Computed values

Task: estimate the PET-MAD-S 1.6 (machine-learned potential) result for Ba<sub>2</sub>IrCuIn<sub>4</sub> (Amm2, orthorhombic).
Answer: bulk modulus K 45 GPa

Q: What does DFT-r2SCAN give for In<sub>7</sub>As<sub>3</sub>Sb<sub>4</sub> (R3, rhombohedral)?
A: The E<sub>form</sub> is -0.30 eV/atom.

Q: What does HSE12 give for CsRbSnI6 (P42/mmc)?
A: The computed bandgap energy is 0.89 eV.

Q: What does r2SCAN+rVV10 give for Sn4Mg4Te3Se5 (Cmm2)?
A: The conduction-band effective mass is 0.31 m₀.

Q: What does DFT (LDA) give for Fe<sub>2</sub>Al (P-3m1, trigonal) (remark: without LO-TO splitting)?
A: The highest optical phonon frequency at Γ is 348 cm⁻¹.

Q: What does DFT-r2SCAN give for C5 Cu1 N6 O1 Ru1 (I4mm)?
A: The largest single-site spin moment (m<sub>max</sub>) is 0.705 μ_B and the optical transition energy (median) is 7.238 eV.

Q: What does DFT-r2SCAN give for SrIn2 (P6/mmm) (remark: doubtful: it relaxed to a cell whose proportions differ from the given one's by over 8%)?
A: The C<sub>13</sub> is 27.55 GPa, the C<sub>33</sub> is 18.68 GPa, the C<sub>44</sub> is 26.82 GPa, the Poisson's ratio ν<sub>H</sub> in the Hill approximation is 0.236, the longitudinal acoustic velocity (polycrystalline average) is 2.964 km/s and the S-wave velocity of the polycrystalline material is 1.742 km/s.

Q: What does HISS give for Nb<sub>4</sub>W<sub>2</sub>AgCu (R-3m, rhombohedral)?
A: The near-Fermi-level density of states (DOS, window half-width ≈ 0.2 eV) is 0.626 states/eV per atom.

Q: What does r2SCAN+D3(BJ) give for LuRbO<sub>2</sub> (R-3m, rhombohedral)?
A: The computed direct gap E<sub>g</sub>,dir is 1.152 eV.

Q: What does DFT-r2SCAN give for Cr<sub>3</sub>Cu<sub>7</sub> (C2/m, monoclinic) (remark: not the ground state)?
A: The near-Fermi-level density of states (DOS, window half-width ≈ 0.2 eV) is 0.455 states/eV per atom, the near-E<sub>F</sub> spin polarization is 8.54 % and the largest single-site spin moment (m<sub>max</sub>) is 3.583 μ_B.

Q: What does DFT-PBEsol give for Ba<sub>2</sub>Pd<sub>3</sub>P<sub>3</sub> (Immm, orthorhombic)?
A: The computed bandgap energy is 0.00 eV.

Task: estimate the rev-vdW-DF2 result for stibnite antimony trisulfide (Pnma, orthorhombic) (+0.75% (100) biaxial strain).
Answer: m<sub>h</sub>* (harmonic average over directions) 0.793 m₀, strain energy per atom 0.701 meV/atom and average in-plane stress (tensile positive) 0.637 GPa

Q: What does DFT-HSE06 give for Co<sub>2</sub>PdPt<sub>4</sub> (I4mm, tetragonal)?
A: The near-Fermi-level density of states (DOS, window half-width ≈ 0.2 eV) is 0.542 states/eV per atom, the near-E<sub>F</sub> spin polarization is -48.30 % and the largest single-site spin moment (m<sub>max</sub>) is 2.423 μ_B.

Q: What does MACE-MPA-0 (machine-learned potential) give for Cd4SnSe5 (I4/mmm)?
A: The bulk modulus K is 53 GPa.

Q: What does DFT-PBEsol give for Sc6IrCo5 (Cmmm)?
A: The bulk modulus K is 136 GPa.

Q: What does DFT-PBEsol give for SrCaB<sub>4</sub>C<sub>4</sub> (P4/mcc, tetragonal)?
A: The maximum zone-centre vibrational frequency of the computational cell is 1284 cm⁻¹, the energy relative to the ordered I422 structure is -1.265 meV/atom and the m<sub>h</sub>* (harmonic average over directions) is 0.558 m₀.